First-principles data

HISS+SOC run on CoSiTa (R-3m) finished: theoretical lowest direct band-gap energy E_dir = 0.948 eV, directional harmonic mean hole mass ⟨1/mh*⟩⁻¹ = 0.618 mₑ
hybrid DFT (HSE06) run on BaSrAl4O8 (P1) finished: theoretical lowest direct band-gap energy E_dir = 6.074 eV